Calculated properties

Formula, Symmetry, System, Method, Result
In3NPSb, P3m1, -, PBEsol, density of states within about 0.2 eV of the Fermi level 0.206 states/eV per atom; shear modulus (Hill average) 20.03 GPa; Young's modulus (Hill average) 54.23 GPa; elastic constant C11 86.79 GPa; elastic constant C12 45.97 GPa; elastic constant C13 43.94 GPa
SnNbGe2, "Pmc21, no. 26", -, PBEsol, density of states within about 0.2 eV of the Fermi level 0.274 states/eV per atom; shear modulus (Hill average) 49.33 GPa; Young's modulus (Hill average) 128.7 GPa; Poisson's ratio (Hill average) 0.304; longitudinal speed of sound in a polycrystal 4.760 km/s; transverse speed of sound in a polycrystal 2.525 km/s
Sc2NS, "R-3m, no. 166", -, LDA (VWN), density of states within about 0.2 eV of the Fermi level 0.341 states/eV per atom; mean Fermi velocity 5.227 10⁵ m/s
Zr2AgCu, "P4mm, no. 99", -, LAK, density of states within about 0.2 eV of the Fermi level 0.572 states/eV per atom; mean Fermi velocity 4.602 10⁵ m/s
CaAg2In, Fm-3m, at 6 GPa, PBEsol, density of states within about 0.2 eV of the Fermi level 0.416 states/eV per atom; mean Fermi velocity 7.975 10⁵ m/s
CaCdYZn, "P4mm, no. 99", -, HSE06, density of states within about 0.2 eV of the Fermi level 0.528 states/eV per atom; mean Fermi velocity 5.659 10⁵ m/s
Zr2Ir, "I4/mcm, no. 140", strained +3% in shear between [100] and [001], r2SCAN+SOC, density of states within about 0.2 eV of the Fermi level 1.021 states/eV per atom; energy relative to the unstrained cell 2.432 meV/atom; shear stress 1.243 GPa
InGeSb2, "R-3m, no. 166", -, LDA, density of states within about 0.2 eV of the Fermi level 0.533 states/eV per atom; mean Fermi velocity 9.755 10⁵ m/s
LaCuAl6, P4/mmm, -, LAK, density of states within about 0.2 eV of the Fermi level 0.247 states/eV per atom
VIr5, Cmmm, -, WC, density of states within about 0.2 eV of the Fermi level 0.659 states/eV per atom
SrMgIn2Zn2, "P-3m1, no. 164", in the unit cell of SrMgAg2Zn2, r2SCAN+rVV10, density of states within about 0.2 eV of the Fermi level 0.323 states/eV per atom
YAuZn2Ga, I-4m2, -, LDA, density of states within about 0.2 eV of the Fermi level 0.488 states/eV per atom
Ta4NbW, "C2/m, no. 12", "+1.6% (010) biaxial strain, out-of-plane dimension fixed", optB86b-vdW, density of states within about 0.2 eV of the Fermi level 1.215 states/eV per atom
MgScCu2, P63/mmc, -, MS-B86bl, density of states within about 0.2 eV of the Fermi level 0.720 states/eV per atom
SrNiP, "P-6m2, no. 187", in the unit cell of SrPtP, rMS-RPBEl, density of states within about 0.2 eV of the Fermi level 0.729 states/eV per atom; mean Fermi velocity 3.874 10⁵ m/s
inverse perovskite La3InO, -, uniaxial [110] strain of +2.25%, MN15-L, density of states within about 0.2 eV of the Fermi level 0.583 states/eV per atom
LuZr2N3, "P-3m1, no. 164", -, optB86b-vdW+U, density of states within about 0.2 eV of the Fermi level 0.261 states/eV per atom
SrCuGe3, "I4mm, no. 107", -, r2SCAN, density of states within about 0.2 eV of the Fermi level 0.211 states/eV per atom
ZrTi2AgN, "P4/mmm, no. 123", "[110] axis strained by +2%, remaining dimensions unchanged", MGGAC, density of states within about 0.2 eV of the Fermi level 0.778 states/eV per atom
PtRh3, "Cmmm, no. 65", -, HISS, density of states within about 0.2 eV of the Fermi level 0.959 states/eV per atom; mean Fermi velocity 5.374 10⁵ m/s
TiIrAgGa, "F-43m, no. 216", in the unit cell of TiIrCuGa, r2SCAN, "density of states within about 0.2 eV of the Fermi level 0.763 states/eV per atom; mean Fermi velocity 3.127 10⁵ m/s; Drude plasma energy (mean over directions) 4.070 eV; resistivity times mean free path, ρλ (mean over directions) 10.51 10⁻¹⁶ Ω m²"
Sc2Te, "I4/mmm, no. 139", -, BEEF-vdW, density of states within about 0.2 eV of the Fermi level 1.004 states/eV per atom; shear modulus (Hill average) 30.98 GPa; Young's modulus (Hill average) 80.70 GPa; elastic constant C11 97.61 GPa; elastic constant C12 55.16 GPa; elastic constant C13 46.92 GPa
Zr4CO3, "P2/m, no. 10", in the unit cell of Zr4CN3, HSE06, density of states within about 0.2 eV of the Fermi level 0.249 states/eV per atom
CoNiCuAl2, "P3m1, no. 156", -, LAK, density of states within about 0.2 eV of the Fermi level 0.548 states/eV per atom